{"compound": "alpha-cristobalite SiO2 (101) surface carrying 4.9 × 10¹⁴ single silanols/cm²", "system": "band of the Hf-Cl stretch of Cl bonded to Hf (the higher in wavenumber of 2 such; one mode per cell) at the reacting site after the step Ta-O-H* + HfCl4 → Ta-O-HfCl3* + HCl (earlier: TaCl5 binds at O-H and loses Cl as HCl, then H2O replaces the grafted group's Cl with OH, releasing HCl (four times)), supercell cross-section 1.6 nm²", "method": "r2SCAN+rVV10", "remark": "such values missed their lab check in r2SCAN+rVV10; the product may have lower forms; less sure, as it couples to atoms that were held", "harmonic normal-mode frequency [cm⁻¹]": 383, "harmonic frequency of the deuterated isotopologue (D replacing H) [cm⁻¹]": 380}